Simulation summary

compound; space group; case; theory; result
Cd3ZnSTe2Se; Pm; -; BEEF-vdW; "shear modulus (Hill average) 13.20 GPa; Young's modulus (Hill average) 35.45 GPa; highest zone-centre vibration of the computed cell 230.2 cm⁻¹; energy of mixing from Cd3ZnSTe3 and Cd3ZnSSe3 in the Amm2 structure 16.73 meV/atom; Poisson's ratio (Hill average) 0.343; longitudinal speed of sound in a polycrystal 3.280 km/s"
lutetium scandate; Pnma; (001) surface, 10.6 Å slab; r²SCAN+rVV10; ionization potential 5.96 eV